formula & space group & case & functional & remark & surface energy [J/m2] \\
\hline
hexagonal YZn2Ga & P6_3/mmc & (10-10) surface, 11.1 Å thick film & r2SCAN+D3(BJ)-ATM & - & 1.57 \\
rhombohedral Mo6Ni7 & R-3m & (10-11) surface, 8.0 Å thick film & HSEsol & doubtful: it includes the strain energy of another functional's geometry & 3.10 \\
trigonal PrAl2Si2 & P-3m1 & (10-11) surface, 6.4 Å thick film & BEEF-vdW & doubtful: it includes the strain energy of another functional's geometry & 0.88 \\
rhombohedral In2Al3P3Sb2 & R3m & (11-20) surface, 4.2 Å thick film & LDA & doubtful: it includes the strain energy of another functional's geometry & 0.55 \\
tetragonal Ti5Sb3 & I4/mcm & (101) surface, 7.2 Å thick film & r²SCAN & - & 1.05 \\
CaGa4 & I4/mmm & (100) surface, 10.8 Å film & PET-MAD-S 1.6 (machine-learned potential) & - & 0.75 \\
tetragonal HfTi3Pd2 & P4mm & (110) surface, 4.4 Å thick film & SevenNet-l3i5 (machine-learned potential) & - & 1.22 \\
NbMo5 & C2/m & (010) surface, 6.7 Å film & PET-OMAD-S (machine-learned potential) & - & 2.97 \\